compound; space group; system; method; remark; result
Ga2Al2P3As; Pm; neutral As vacancy (next to 4 Ga), 32-atom cell, from the pure elements; PET-OMAD-S (machine-learned potential); -; defect formation energy 2.81 eV
rock-salt MnO; -; (001) surface plane, t_film = 6.5 Å; DFT-PBEsol; not the ground state; net moment 2.35 μB per atom
MgZnSi2O6; R3; Ga_Si center (site 2 of 2), Ga doping level: 25%; PBE+D3(BJ); doubtful; "net spin moment of the cell 0.999 μB; largest spin moment on one atom 0.104 μB"
Na2PdC2; P-3m1; (11-20) surface plane, t_film = 6.7 Å; DFT-PBE; -; ionization potential 3.96 eV